First-principles data

* Co4Pd3 (space group I4/mmm): r2SCAN maximum local moment m_max 2.10 μ_B, J_s 1.14 T, modulus of the electron spin polarization P(E_F) 62 %, min(E_non-FM) − E_FM 10 meV per magnetic atom
* MgSnO3 (space group Pnma, no. 62): Meep, on r2SCAN with the gap of HSE06 wire grid polarizer contrast ratio at 193 nm 8.9 dB, wire-grid transmittance T at λ = 193 nm 59 %
* pyrite-type PtP2: a photodiode's simulation (drift-diffusion, with HSE06's gap and AMSET on r2SCAN's bands) photodiode f_3dB 73.94 GHz, bandwidth-efficiency product 73.20 GHz, saturation current density J_sat 15804.3 A/cm², photodiode quantum efficiency (QE) at 530 nm 99 %
* Co3Sn2S2 (space group R-3m, no. 166): r2SCAN, from the Fermi surface mean plasma energy ħω_p 1.32 eV